compound; symmetry; theory; result; experiment
Br2Ca2Po; R-3m; rev-vdW-DF2; calculated density 4.48 g/cm^3; -
PdI2Br; C2/m; r2SCAN+rVV10; "calculated density 6.17 g/cm^3; energy relative to competing phases 15 meV/atom; cohesive energy E_c 2.46 eV/atom"; -
PbSr2; Fm-3m; r2SCAN+rVV10; "calculated density 4.93 g/cm^3; cohesive energy E_c 3.01 eV/atom"; -
LiTe2Y; Fm-3m; DFT (PBE); "calculated density 5.43 g/cm^3; cohesive energy E_c 3.67 eV/atom; Fermi-level density of states 0.22 per eV per atom"; -
F11K2Tc2; I4/mmm; r2SCAN meta-GGA; "calculated density 2.97 g/cm^3; energy relative to competing phases 66 meV/atom; cohesive energy E_c 4.17 eV/atom; Fermi-level density of states 0.28 per eV per atom"; -
InKO5Zn3; R3m; r2SCAN meta-GGA; "calculated density 5.55 g/cm^3; energy relative to competing phases 13 meV/atom; cohesive energy E_c 3.88 eV/atom"; -
Ca4O5U; I4/m; r2SCAN+U; "calculated density 5.54 g/cm^3; energy relative to competing phases 164 meV/atom; Fermi-level density of states 0.19 per eV per atom"; -
Cs2F6Np; P-3m1; r2SCAN meta-GGA; "calculated density 5.46 g/cm^3; cohesive energy E_c 4.84 eV/atom"; -
AsPSe2Zr2; P-4m2; r2SCAN meta-GGA; "calculated density 6.43 g/cm^3; energy relative to competing phases 79 meV/atom; cohesive energy E_c 5.01 eV/atom; Fermi-level density of states 0.33 per eV per atom"; -
Dy2InIr2; P4/mbm; DFT (PBE); "calculated density 12.64 g/cm^3; Fermi-level density of states 0.55 per eV per atom"; -
TlZnCl4; P-3; rev-vdW-DF2; "calculated density 4.37 g/cm^3; energy relative to competing phases 25 meV/atom"; -
Li2Mg8Sn5; Imm2; DFT (PBE); "calculated density 3.42 g/cm^3; energy relative to competing phases 32 meV/atom; cohesive energy E_c 2.27 eV/atom; Fermi-level density of states 0.37 per eV per atom"; -
V2O(PO4); P-1; r2SCAN+rVV10; "calculated density 4.42 g/cm^3; energy relative to competing phases 65 meV/atom; cohesive energy E_c 5.98 eV/atom"; -
Mn2GeSiTe6; P31m; r2SCAN meta-GGA; "calculated density 5.40 g/cm^3; energy relative to competing phases 3 meV/atom; cohesive energy E_c 3.15 eV/atom; Fermi-level density of states 0.45 per eV per atom"; -
Cd3MnTe4; Pmn21; r2SCAN+rVV10; "calculated density 5.55 g/cm^3; energy relative to competing phases 9 meV/atom; cohesive energy E_c 2.70 eV/atom"; -
F4O2P2; P21; PBE+D3; calculated density 2.15 g/cm^3; -
Mg2N3Ta; C2/m; r2SCAN meta-GGA; "calculated density 7.23 g/cm^3; energy relative to competing phases -205 meV/atom; cohesive energy E_c 5.61 eV/atom"; -
copper selenate; P21/m; r2SCAN+rVV10; "calculated density 4.81 g/cm^3; energy relative to competing phases 10 meV/atom; cohesive energy E_c 3.76 eV/atom"; -
Hf6IrAs2; P-62m; r2SCAN meta-GGA; "calculated density 13.49 g/cm^3; cohesive energy E_c 6.51 eV/atom; Fermi-level density of states 0.51 per eV per atom"; -
AlCrO4Zn; P-4m2; r2SCAN+U; "calculated density 5.01 g/cm^3; energy relative to competing phases 2 meV/atom"; -
pyrite-type platinum diantimonide; Pa-3; r2SCAN meta-GGA; "calculated density 10.59 g/cm^3; energy relative to competing phases -183 meV/atom; cohesive energy E_c 4.12 eV/atom; Fermi-level density of states 0.05 per eV per atom"; density = 10.91 g/cm³ (geversite, from X-ray cell)
cubic indium nitride; -; r2SCAN meta-GGA; "calculated density 6.85 g/cm^3; energy relative to competing phases 13 meV/atom; cohesive energy E_c 3.67 eV/atom"; "density = 6.97 g/cm³ (cubic, X-ray); InN (wurtzite, P63mc): cohesive energy = 3.99 eV per atom"
BNiW; Pnma; DFT (PBE); "calculated density 13.45 g/cm^3; cohesive energy E_c 6.83 eV/atom; Fermi-level density of states 0.59 per eV per atom"; -
Mg2MnN2; C2/m; r2SCAN meta-GGA; "calculated density 3.69 g/cm^3; energy relative to competing phases 61 meV/atom; cohesive energy E_c 3.99 eV/atom"; -